Simulation summary

trigonal ScInN2 (P3m1, #156) | DFT (LDA) | average volume per atom: 14.1 Å^3/atom
monoclinic Cu3Ni2 (C2/m, #12), +1% biaxial strain in the (001) plane | DFT-PBE | average volume per atom: 11.6 Å^3/atom
SrFe2ZrO6 (P4/mmm) | MACE-MPA-0 (machine-learned potential) | average volume per atom: 11.6 Å^3/atom
Lu4Ti3O12 (R-3) | SevenNet-0+D3(BJ) (machine-learned potential) | average volume per atom: 10.9 Å^3/atom